Computed values

amorphous SiO2/HfO2 gate stack with 75% Lu–25% Zr oxide dipole layer; DFT (r2SCAN) (remark: a learned potential made the glass); Δt (thickness added to the stack) 2.54 Å; (E − E_crystalline oxide) per cation 0.210 eV
amorphous SiO2/HfO2 with an oxide layer of 50% Li and 50% Tc; DFT (r2SCAN) (remark: a learned potential made the glass); Δt (thickness added to the stack) 3.50 Å; (E − E_crystalline oxide) per cation -0.666 eV
amorphous SiO2/HfO2 with an oxide layer of 75% In and 25% Sr; DFT (r2SCAN) (remark: a learned potential made the glass); Δt (thickness added to the stack) 2.40 Å; (E − E_crystalline oxide) per cation -0.026 eV